Calculated properties

Calculations on intermetallic GdAu2Zn (Fm-3m, No. 225) with DFT-r2SCAN yield a net moment of 1.83 μB per atom. With r2SCAN fit to orders, mean field, we obtain for KNiCrF6 (F-43m) (transition: Curie) a mean-field Curie temperature by the fit to orders of 173 K.